Computed values

| Crystal | Space group | Theory | Result |
|---|---|---|---|
| monoclinic Cd₃IBr₅ | Cm, no. 8 | HSE06 with spin-orbit coupling | Rashba spin-orbit coupling parameter at the top of the valence band in HSE06 0.22 eV Å; overall proportion of CBM spin polarization along one axis from HSE06 51 %; offset of the smallest direct gap above the band gap from the HSE06 hybrid functional with spin-orbit interaction 0.15 eV; overall proportion of VBM spin polarization along one axis from HSE06 99 %; valley splitting energy at the top of the valence band with the HSE06 hybrid functional 0.000 meV |
| Hg2GeTe4 | I-4 | HSE06 with spin-orbit coupling | Rashba spin-orbit coupling parameter at the top of the valence band in HSE06 0.46 eV Å; overall proportion of CBM spin polarization along one axis from HSE06 50 %; offset of the smallest direct gap above the band gap from the HSE06 hybrid functional with spin-orbit interaction 0.00 eV; valley splitting energy at the top of the valence band with the HSE06 hybrid functional 0.000 meV |